Simulation summary

compound & symmetry & functional & compression modulus [GPa] \\
\hline
tetragonal Sc2GaSi2 & P4/mbm, no. 127 & r²SCAN & 99 \\
rhombohedral ordered MgSn0.25Ge2.75Se6 & R3, no. 146 & r2SCAN+rVV10 & 34 \\
cubic ordered Hg0.25Zn0.75S & P-43m, no. 215 & r2SCAN+rVV10 & 76 \\
orthorhombic Rh3BO6 & Pnma, no. 62 & r²SCAN & 237 \\
cubic Mn3Al & Fm-3m, no. 225 & r²SCAN & 91 \\
tetragonal RbMgBi & P4/nmm, no. 129 & r2SCAN+rVV10 & 22 \\
rhombohedral HfSbN & R-3m, no. 166 & r²SCAN & 45 \\
trigonal Sr3HfGe2O9 & P-3m1, no. 164 & r²SCAN & 184 \\
rhombohedral HgSn12Se24 & R-3, no. 148 & GGA-PBEsol & 23 \\
monoclinic RbYSn2O6 & P2_1/c, no. 14 & r2SCAN+rVV10 & 109 \\
Na2BiNbO6 & P21/c & r²SCAN & 121 \\
cubic K2InIO6 & Fm-3m, no. 225 & r²SCAN & 134 \\